Computed values

rhombohedral CdAlSbSe [R3m] | r2SCAN+rVV10 | me* (DOS): 0.13 mₑ | CB effective density of states at room temperature: 1.2e+18 cm^-3 | energy offset of the second conduction band from the first: 1.42 eV | effective mass of a hole (m*h): 0.43 mₑ | density of states effective mass of holes: 1.0 mₑ | valence-band effective DOS at room temperature: 2.6e+19 cm^-3
rhombohedral Bi6GeTe10 [R-3m] | r2SCAN+rVV10 shifted to the HSE06 gap | calculated excess of the optical onset over the energy gap: 0.16 eV | direct-transition absorption onset at α = 10 × 10⁴ cm⁻¹: 1.40 eV | α_dir(589 nm): 100 per μm | limiting efficiency of a 0.5-micrometre-thick solar cell based on the direct absorption spectrum: 26.6 %
orthorhombic intermetallic Ag7Zn5In [Imm2] | DFT (r2SCAN) | NN Zn–Zn separation: 2.58 Å | shortest Ag–Zn distance: 2.64 Å | NN Ag–Ag separation: 2.77 Å | shortest Ag–In distance: 3.12 Å
Ba3Ga2Ge3 [Cmcm] | DFT (r2SCAN) | unscreened Drude plasma frequency ħω_p: 1.87 eV | lowest principal unscreened plasma frequency: 1.19 eV | lowest bulk plasmon energy: 10.86 eV | solar absorptivity of the opaque material: 53 % | luminous transmittance of a 10 nm thick film: 23 % | bandwidth of hyperbolic dispersion: 0.00 eV
monoclinic intermetallic Y4Ni3Pd [Pm] | DFT (r2SCAN) | interband ε2 at 3 eV: 11 | interband ε2 at 5 eV: 5.6
RbTlTeSe4 [Cm] | hybrid DFT (HSE06) | calculated direct gap Eg^dir: 1.53 eV | calculated energy gap including spin-orbit interaction: 1.27 eV | calculated min. direct gap (incl. SOC): 1.47 eV
rhombohedral intermetallic BaAu4In2Ga [R-3m] | DFT (r2SCAN) | Bader partial charge averaged over Ba sites: 1.33 e | Bader partial charge averaged over Au sites: -0.78 e | Bader partial charge averaged over In sites: 0.58 e | Bader partial charge averaged over Ga sites: 0.64 e
Tl2CdNp3O12 [C2/m] | DFT (r2SCAN) | energy above the convex hull: 88 meV atom⁻¹ | cohesive energy of the solid: 5.18 eV atom⁻¹ | density: 7.04 g/cm^3 | formation energy E_f calculated with spin–orbit coupling (SOC): -2.298 eV atom⁻¹
monoclinic intermetallic Ti8TaNb2 [C2/m] | DFT (r2SCAN) | average Bader volume of Ti: 14.1 Å³ | average Bader volume of Ta: 29.2 Å³ | average Bader volume of Nb: 25.5 Å³
tetragonal CsNi(CN)2Br [I4/mmm] | DFT (r2SCAN) | energy above the convex hull: 161 meV atom⁻¹ | cohesive energy of the solid: 4.92 eV atom⁻¹ | density: 3.67 g/cm^3
monoclinic cesium rubidium magnesium bromide CsRbMgBr4 [P21/m] | r2SCAN+rVV10 | electron effective mass: 0.36 mₑ
HgIn4Se3 [Pmn21] | r2SCAN+rVV10 | DOS(EF): 0.013 per eV per atom
rhombohedral Nb3Si(PO4)6 [R3] | hybrid DFT (HSE06) | calculated direct gap Eg^dir: 1.19 eV
cubic cesium mercury bromide CsHgBr3 [Pm-3m] | r2SCAN+rVV10 | interband ε2 at 3 eV: 2.2 | interband ε2 at 5 eV: 1.7
monoclinic lithium calcium rhenium nitride LiCa2ReN4 [P21/m] | DFT (r2SCAN) | elastic constant C46: -12.0 GPa
Gd5Au2Sb [I4/mcm] | DFT (r2SCAN) | Sb 5s orbital occupancy per atom: 1.5 | centre of gravity of the occupied Sb 5s states with respect to the Fermi energy: -9.74 eV | Sb 5p orbital occupancy per atom: 3.8 | centre of gravity of the occupied Sb 5p states with respect to the Fermi energy: -2.97 eV
orthorhombic intermetallic BaPtBi2 [Cmcm] | r2SCAN+rVV10 | shortest Pt–Bi distance: 2.73 Å | shortest Ba–Bi distance: 3.65 Å
monoclinic barium dysprosium tungsten oxide Ba2DyWO6 [C2/m] | r2SCAN+U shifted to the HSE06 gap (remark: 4f levels left out) | calculated excess of the optical onset over the energy gap: 1.72 eV | direct-transition absorption onset at α = 10 × 10⁴ cm⁻¹: 2.67 eV | α_dir(589 nm): 0.23 per μm | limiting efficiency of a 0.5-micrometre-thick solar cell based on the direct absorption spectrum: 7.2 %
tetragonal barium cobalt ruthenium phosphide BaCoRuP2 [I-4m2] | DFT (r2SCAN) | elastic constant C11: 215 GPa | elastic constant C12: 74.0 GPa | elastic constant C13: 55.8 GPa | elastic constant C33: 134 GPa | elastic constant C44: 43.7 GPa | elastic constant C66: 104 GPa
C6H16Cl4N4Pt [P21/c] | r2SCAN+rVV10 | shortest N–H distance: 1.01 Å | shortest H–C distance: 1.09 Å | shortest N–C distance: 1.31 Å | shortest N–Pt distance: 2.03 Å | shortest Pt–Cl distance: 2.33 Å
tetragonal yttrium platinum silver germanide Y2Pt3AgGe4 [P-4m2] | DFT (r2SCAN) | spectral position of the reflectivity minimum: 510 nm | dip reflectance: 40 %
monoclinic Ag3(AsO4)2 [P21/c] | DFT (r2SCAN) | me* (DOS): 3.8 mₑ | CB effective density of states at room temperature: 1.9e+20 cm^-3 | ΔE to next CB (same spin): 0.00 eV | opposite-spin CB edge relative to the overall CB minimum: 0.07 eV | effective mass of a hole (m*h): 2.3 mₑ | density of states effective mass of holes: 3.5 mₑ
orthorhombic strontium scandium indium telluride Sr2ScInTe5 [Cmc21] | r2SCAN with spin–orbit coupling | energy separation of the spin-split valence bands: 0.00 meV | valence-band spin-splitting coefficient α: 0.12 eV Å | conduction-electron spin splitting: 0.00 meV | CB spin-splitting coefficient α: 0.14 eV Å
monoclinic rubidium beryllium bromide Rb2BeBr4 [P21/m] | r2SCAN+rVV10 | Bader partial charge averaged over Rb sites: 0.85 e | Bader partial charge averaged over Be sites: 1.69 e | Bader partial charge averaged over Br sites: -0.85 e